Compound  Space group  Case  Functional  Remark  Surface formation energy [J m-2]
Ni₇O₈  Fm3̄m, cubic  (311) surface  DFT (r2SCAN)  may be polar  1.8
Rb₃GdMgHfO₆  C2, monoclinic  (130) surface  DFT (r2SCAN)  -  0.7
TlInCl2  P213  (201) surface  r2SCAN+rVV10  -  0.2
Ir₃Cu₃Ga₈  Pm3̄m, cubic  (211) surface  DFT (r2SCAN)  -  0.7
Ag16PdTa15O47F  P1  (121) surface  DFT (r2SCAN)  may be polar  1.1
SrLa₂IrO₆  P2₁/c, monoclinic  (112̄) surface  DFT (r2SCAN)  -  1.0
Ni₈Si  I4/mmm, tetragonal  (110) surface  DFT (r2SCAN)  -  2.4
cristobalite-type boron phosphate  -  (100) surface, terminated at a different atomic plane  DFT (r2SCAN)  -  2.3